Sc at the Σ17 (530)[001] symmetric tilt grain boundary in bcc Mo, substituting for Mo 3.0 Å from the boundary plane, one solute atom per 0.87 nm²; r2SCAN (remark: this method missed its lab check); segregation energy relative to a substitutional site in bulk Mo (negative = favorable segregation) -0.25 eV